Computed values

Calculations on hexagonal Ni5Sc (P6/mmm, no. 191) (-1.6% [0001] uniaxial strain) with RPBE yield a net magnetic moment μ of 0.3 μB/atom.
With DFT (PBE), we obtain for Fe (I4/mmm) (-1.2% biaxial strain in the (110) plane) a net magnetic moment μ of 0.0 μB/atom. Experiment gives Fe (bct, I4/mmm) a saturation moment per atom of 2.2 μB (40 K, 0.8 nm film on MgO(001), Au capped, polarised neutron reflection).
With DFT (r2SCAN), we obtain for orthorhombic O4SnV (Pnc2, no. 30) a net magnetic moment μ of 0.2 μB/atom.
Calculations on tetragonal CoF3K (P4/mmm, no. 123) (pressurized to 1.5 GPa) with rSCAN yield a net magnetic moment μ of 0.0 μB/atom.
Calculations on Ni2PtPd (C2/m) (-3% biaxial strain in the (001) plane, other dimensions held) with WC yield a net magnetic moment μ of 0.5 μB/atom.
Calculations on trigonal ReS3TeV (P3m1, no. 156) (at the lattice parameters of MoReS3Te) with PBE+D3(BJ) yield a net magnetic moment μ of 0.1 μB/atom.
Calculations on Hf2ZrCr2N5 (R3m) with DFT-LDA yield a net magnetic moment μ of 0.4 μB/atom.
Calculations on tetragonal BaCuFeO5Y (P4mm, no. 99) with DFT (PBE) yield a net magnetic moment μ of 0.5 μB/atom.